Task: estimate the a learned potential, on slabs that it relaxed and DFT didn't result for Pb4Fe3O8Cl in P4/mbm.
Answer: area-weighted surface energy of the Wulff shape (MLIP-relaxed slabs, no DFT relaxation) 0.71 J m⁻², percentage area of the dominant form in the equilibrium habit, from slabs optimised with a machine-learned interatomic potential and not DFT 39 %, flatness of the equilibrium crystal shape from slabs relaxed with a machine-learning potential rather than DFT 1.72, equilibrium morphology elongation (slabs optimised with an ML potential, not with DFT) 1 and ECS sphericity from MLFF-relaxed slabs without DFT relaxation 0.88

Q: What does NEVPT2 give for MgSiTeO6 in P312?
A: The E(³T_2) of Ni²⁺ is 0.75 eV, the Ni²⁺ ³A_2 → ³T_1(F) transition energy is 1.28 eV and the Ni²⁺ ³T_1(P) band position is 3.00 eV.

Task: estimate the DFT (r2SCAN) result for MoFeAs2 in P21/m.
Answer: bulk elastic modulus 123 GPa

Task: estimate the DFT (r2SCAN) result for Sc2TaC3 in P-3m1.
Answer: bulk elastic modulus 210 GPa

Task: estimate the r2SCAN+rVV10 result for LiAl5Sb5I in Pmn21.
Answer: ΔHf -0.38 eV per atom

Q: What does G0W0@r2SCAN give for Li2BaSnS4 in I-42m?
A: The theoretical direct–fundamental quasiparticle gap difference (G₀W₀, electron–hole interaction neglected) is 0.00 eV.

Task: estimate the r2SCAN+U result for LiFeSiO4 in R3.
Answer: net magnetic moment μ 0.00 Bohr magnetons per atom

Q: What does r2SCAN+rVV10 give for Pb2Sn7Te10 in P4/mmm?
A: The mass per unit volume is 6.70 g/cm3, the E_compound − E_competing phases is 61 meV atom⁻¹, the atomisation energy per atom is 3.18 eV per atom and the DOS at EF is 0.53 per eV per atom.

Q: What does r2SCAN+rVV10 give for TlGd4Al3Ta2O16 in C2/c (remark: the magnetic order is undecided)?
A: The net magnetic moment μ is 0.00 Bohr magnetons per atom.

Task: estimate the hybrid DFT (HSE06) result for ordered BaMg0.5Hg0.5PF in P-4m2.
Answer: theoretical direct gap Eg^dir 1.67 eV

Task: estimate the DFT (r2SCAN) result for the (11-20) surface of Hf2IrPdSnAs in R3m.
Answer: workfunction 4.20 eV

Task: estimate the hybrid DFT (HSE06) result for Bi2Cd3OF10 in C2.
Answer: theoretical electronic band gap 4.13 eV

Task: estimate the DFT (r2SCAN) result for Cr2MnC2 in Cmcm.
Answer: V/N 9.1 Å³ per atom

Task: estimate the DFT (r2SCAN) result for KNbTe2 in P63/mmc.
Answer: bulk elastic modulus 47 GPa

Task: estimate the DFT (r2SCAN) result for Ba2FePdCuZnAs4 in Pccm.
Answer: site magnetic moment (max.) 3.01 μ_B, Js 0.18 T, absolute value of the spin polarization at EF 38 % and FM stabilisation energy against the most favourable competing order 34 meV per magnetic atom

Q: What does DFT (r2SCAN) give for a HfNiGe(101) slab in Pnma (remark: on (101), nearest to Hf and Ni)?
A: The EFS(CH4 dissociation, adjacent fragments, r²SCAN) is -0.92 eV.